DFT results

Q: What does HISS give for Zr3BC3 [P4/mmm]?
A: The C33 is 557.9 GPa, the C44 is 119.2 GPa, the Poisson's ratio from the Hill-averaged bulk and shear moduli is 0.218, the longitudinal wave velocity of the polycrystalline aggregate is 8.301 km s⁻¹, the transverse wave speed c_T in a polycrystalline solid is 4.986 km s⁻¹ and the Debye temperature from elastic constants is 713.9 K.

Task: estimate the DFT-r2SCAN result for Sn3Si7 [#119] (-1.5% [110] uniaxial strain).
Answer: average lateral strain 0.444 %

Q: What does vdW-DF2 give for Sc2Br4ICl [#8]?
A: The hole effective mass m_h* harmonically averaged over directions is 1.312 m_0, the highest Γ-point phonon frequency of the simulation cell is 283.3 cm^-1 and the E_mix (ref. ScBr2I and ScBr2Cl, both C2/m) is 2.993 meV atom⁻¹.

Task: estimate the DFT-HSE06 result for Nb5Pd [Cmmm].
Answer: density of electronic states g(E) within roughly 0.2 eV on either side of the Fermi level 0.644 states/eV per atom